Calculated properties

(021) orthorhombic Fe2 Si3 Zr3 surface (space group Cmcm, no. 63), ZrFe-terminated, with Si beneath by DFT (r2SCAN) → surface energy 2.1 J/m2
(331) cubic mercuric fluoride surface, F-terminated, with Hg beneath by DFT (r2SCAN) → outward shift δz of outer F atoms with respect to mid-slab -0.02 angstrom
tetragonal Ge1 Sc2 Si1 Ti2 (space group P4mm, no. 99), neutral silicon vacancy defect, Si-rich limit by DFT (r2SCAN) → ΔE<sub>f</sub> 3.5 eV
Ti3WB4 (space group Pm), (100) surface, ending in TiB over B by DFT (r2SCAN) → electron work function 3.8 eV
orthorhombic O5 Pd1 Sr2 Zn1 (space group Cmc2<sub>1</sub>, no. 36), neodymium substituting for palladium, chemical potentials set by the host's decomposition products by r2SCAN with HSE06 band edges (remark: further charges may be stable) → formation energy for E<sub>F</sub> in the middle of the band gap 1.65 eV
monoclinic F1 K5 O13 Si4 Y2 (space group P2<sub>1</sub>/m, no. 11), sulfur substituting for fluorine by hybrid DFT (HSE06) → charge-state transition level (+1/0) referenced to the VBM 0.45 eV, charge-state transition level (+1/0) under the CBM 5.72 eV, charge-state transition level (0/-1) referenced to the VBM 2.03 eV, charge-state transition level (0/-1) under the CBM 4.15 eV
(001) monoclinic Co1 Fe1 Sn2 surface (space group P2/m, no. 10), CoSn-terminated, with Sn and 2 Fe beneath by DFT (r2SCAN) → electron work function 4.5 eV
tetragonal C1 Ca1 Fe1 (space group P4/nmm, no. 129) by r2SCAN+rVV10 → magnetic moment 0.0 Bohr magnetons per atom
triclinic S3 Sb8 Se9 (space group P-1, no. 2) by r2SCAN+rVV10 → theoretical band-gap energy 1.1 eV
alpha-quartz silica (space group P3<sub>2</sub>21, no. 154), complex formed by a fluorine interstitial defect and a fluorine interstitial defect by DFT (r2SCAN) (remark: F_i can rearrange into a lower defect) → binding energy (positive means attraction) for (F<sub>i</sub>-F<sub>i</sub>)′′ formed from F<sub>i</sub>′ + F<sub>i</sub>′ -0.34 eV
tetragonal zinc thiogallate (ZnGa<sub>2</sub>S<sub>4</sub>) (space group P-42m, no. 111), zinc antisite on the gallium site by r2SCAN with HSE06 band edges (remark: further charges may be stable) → number of unpaired electrons in the 0 charge state 1, number of unpaired electrons in the -1 charge state 0.00
(100) orthorhombic Bi1 O3 Y1 surface (space group Pnma, no. 62), terminated by 2 O, with O beneath, from the bulk band edges by DFT (r2SCAN) → ionization energy 5.9 eV
(100) orthorhombic Hf1 Pt2 Si1 surface (space group Cmcm, no. 63), Hf1 Pt2 Si1-terminated, with Hf1 Pt2 Si1 beneath by DFT (r2SCAN) → outward shift δz of outer Pt atoms with respect to mid-slab -0.15 angstrom, outward shift δz of outer Si atoms with respect to mid-slab 0.28 angstrom, outward shift δz of outer Hf atoms with respect to mid-slab -0.28 angstrom
triclinic Ca2 O10 Si2 Ti1 Zr1 (space group P-1, no. 2), lanthanum substituting for calcium, in the growth regime where the defect forms most readily by r2SCAN with HSE06 band edges (remark: further charges may be stable) → charge-state +1 formation energy (E<sub>F</sub> at the VB maximum) -3.69 eV, charge-state 0 formation energy (E<sub>F</sub> at the VB maximum) 0.14 eV
rock-salt lead telluride (space group Fm-3m, no. 225), oxygen substituting for tellurium, in the growth regime where the defect forms most readily by r2SCAN+rVV10 with HSE06 band edges → charge-state +2 formation energy (E<sub>F</sub> at the VB maximum) 1.79 eV, charge-state 0 formation energy (E<sub>F</sub> at the VB maximum) 1.13 eV, charge-state -1 formation energy (E<sub>F</sub> at the VB maximum) 2.40 eV, charge-state -2 formation energy (E<sub>F</sub> at the VB maximum) 3.33 eV
chalcopyrite AGSe, cobalt substituting for gallium, in the growth regime where the defect forms most readily by r2SCAN+rVV10 with HSE06 band edges → charge-state +2 formation energy (E<sub>F</sub> at the VB maximum) 1.05 eV, charge-state 0 formation energy (E<sub>F</sub> at the VB maximum) 0.64 eV, charge-state -1 formation energy (E<sub>F</sub> at the VB maximum) 1.13 eV, charge-state -2 formation energy (E<sub>F</sub> at the VB maximum) 3.35 eV
HoTaO4 (space group C2/c), self-trapped hole by DFT (r2SCAN) → energy gain upon self-trapping 0.45 eV, energy level above the valence band maximum 1.50 eV, distortion energy E<sub>dist</sub> 1.05 eV, hopping barrier 0.18 eV
triclinic copper monofluorophosphate (CuPO<sub>3</sub>F) (space group P-1, no. 2), (111)-oriented surface, OF-terminated, with Cu beneath by DFT (r2SCAN) → E<sub>CBM</sub> − E<sub>SS</sub> (lowest unoccupied surface state) 0.53 eV, mean of the two principal surface stresses (tension positive) 0.7 N/m
(100) monoclinic Ag2 Se3 Te1 surface (space group Cc, no. 9), terminated by Ag2Te0.5Se2.5 (out of Ag2 Se3 Te1), with Ag2 Se3 Te1 beneath and, on the other side, terminated by Te0.5Se0.5 (out of Ag2 Se3 Te1), with Ag2 Se3 Te1 beneath by r2SCAN+rVV10 → surface energy γ̄ (mean of top and bottom surfaces) 0.50 J/m2, mean surface stress (f<sub>xx</sub> + f<sub>yy</sub>)/2 (tension positive) 0.6 N/m
SmBO3 (space group P-1), O vacancy, site 2i at 0.03 0.03 0.77 by r2SCAN with HSE06 band edges (remark: further charges may be stable; 4f levels left out) → charge-state transition level (+2/0) referenced to the VBM 4.06 eV, charge-state transition level (+2/0) under the CBM 2.91 eV, charge-state transition level (0/-1) referenced to the VBM 5.71 eV, charge-state transition level (0/-1) under the CBM 1.25 eV, charge-state transition level (-1/-2) referenced to the VBM 5.82 eV, charge-state transition level (-1/-2) under the CBM 1.15 eV
trigonal yttrium oxysulphide, sulfur self-interstitial by DD-RSH-CAM (remark: further charges may be stable) → charge-state transition level (0/-2) referenced to the VBM 3.06 eV, charge-state transition level (0/-2) under the CBM 1.82 eV
tetragonal Ag1 In1 Mg2 Se4 (space group I-42m, no. 121) by r2SCAN+rVV10 → E above hull 17 meV atom⁻¹, cohesive energy (E<sub>coh</sub>) 3.50 eV atom⁻¹, density 4.55 g/cm^3
(001) orthorhombic Cd1 Mg14 O16 Zn1 surface (space group Pmmm, no. 47), Mg<sub>4</sub>O<sub>4</sub>-terminated, with Mg<sub>4</sub>O<sub>4</sub> and Mg<sub>4</sub>O<sub>4</sub> beneath, from the bulk band edges by DFT (r2SCAN) → CBM depth below vacuum 0.9 eV
(110) cubic Mg1 Se4 Tm2 surface (space group Fd-3m, no. 227), terminated by a half-occupied layer of Tm, with Se beneath, from the bulk band edges by r2SCAN+rVV10 (remark: 4f levels left out) → CBM depth below vacuum 4.1 eV